Calculations on CuHS (space group P-3m1) with r2SCAN+D4 yield an E_f of -0.1 eV atom⁻¹.
Calculations on B2 LuAu (space group Pm-3m) (compare: structure) with LDA against the same structure yield a ΔE (LDA) relative to the lower-lying structure reported for this attempt of 12 meV per atom.
With a learned potential, quasi-harmonic to first order, on a structure that the potential relaxed and DFT didn't, we obtain for La₄Bi₃ (space group I-43d) an orientationally averaged coefficient of linear thermal expansion α at 300 K from a machine-learned interatomic potential of 11.1 ppm/°C, a mean α_L (ML potential, 300–1000 K) of 11.2 ppm/°C, a MLIP-predicted mode-averaged Gruneisen parameter at T = 300 K of 1.57, a thermal pressure coefficient αK_T at 300 K (MLIP) of 1.92 MPa/K, a linear thermal expansion coefficient along the a axis at 300 K from a machine-learning potential of 11.1 ppm/°C and a coefficient of thermal expansion in the b direction at 300 K calculated with a machine learning interatomic potential of 11.1 ppm/°C.
With HSE06, we obtain for AgCuI2 (space group I-42d) a theoretical smallest direct band-gap energy E_g,dir of 2.42 eV.